Computed values

At the MACE-MPA-0+D3(BJ) (machine-learned potential) level, InGa5NP4As [#146] shows a C44 of 30.54 GPa, a maximum zone-centre phonon frequency ω_max of the modelled cell of 420.1 1/cm, a ΔE_mix vs. R3 In6NP4As and R3 Ga6NP4As of 2.833 meV atom⁻¹, a Poisson's ratio (Voigt–Reuss–Hill average) of 0.292, a H_V (empirical estimate) of 5.641 GPa and a longitudinal acoustic velocity (polycrystalline average) of 5.176 km s⁻¹.
At the PBEsol level, AuVO3 [#8] shows a ΔE_f of -1.53 eV per atom.
According to PBEsol, ordered Hg0.25Zn0.75S0.75Te0.25 [#160] ([1-100] axis strained uniaxially by +0.8%) has an average volume per atom of 22.6 Å3/atom.
According to G0W0+BSE, tetragonal SiS2 has a binding energy of the first direct exciton of 0.352 eV, an energy of the first bright exciton of 4.665 eV and a n at 589 nm including e–h interaction of 2.318.
According to MACE-MPA-0 (machine-learned potential), ZnCrF6 [R-3] (+2.4% uniaxial strain along [0001], other dimensions held) has an elastic strain energy of 1.997 meV atom⁻¹ and a σ_uniaxial (tensile > 0) of 1.983 GPa.
According to MS0, MgSiF6 [Fm-3m] (remark: doubtful) has a harmonic mean of the directional hole effective masses of 2.790 mₑ.
According to PET-OMat-S (machine-learned potential), ordered Hf0.5Ti0.5Ge2 [#38] (biaxial ε_∥ = -2.4%, (001) plane) (remark: without LO-TO splitting) has a top zone-centre optical mode of 268 1/cm.
At the OFR2 level, ordered Ga0.25Al0.75Sb [#160] shows an average volume per atom of 28.9 Å3/atom.
At the r2SCAN level, Na2SrSnBr6 [R3] shows an average volume per atom of 33.2 Å3/atom.
At the MACE-MPA-0 (machine-learned potential) level, AgNi2Co3 [#123] shows a C44 of 98.60 GPa, a Poisson's ratio (Voigt–Reuss–Hill average) of 0.298, a longitudinal acoustic velocity (polycrystalline average) of 5.633 km s⁻¹, a transverse wave speed c_T in a polycrystalline solid of 3.019 km s⁻¹ and a Debye temperature derived from elastic moduli of 436.3 K.
According to HSE06, SnO [Pmn21] has a calculated E_g^dir of 2.777 eV. Measurements on SnO (P4/nmm) find a smallest direct gap of 2.27 eV.
At the HSE06 level, In3Ga3Sb2As4 [Cm] shows a ΔE_f of -0.31 eV per atom.